Computed values

MACE-MPA-0 (machine-learned potential) run on Zn₂LuSrSi₂ in P3̄m1 finished: stiffness matrix element C44 = 42.08 GPa, Poisson's ratio νH in the Hill approximation = 0.223, polycrystalline longitudinal sound velocity = 4.583 km/s, polycrystalline transverse sound velocity = 2.736 km/s, Debye temperature from elastic wave velocities = 326.4 K
MACE-MPA-0 (machine-learned potential) run on TaIr2In in Fm-3m finished: formation energy = -0.2 eV atom⁻¹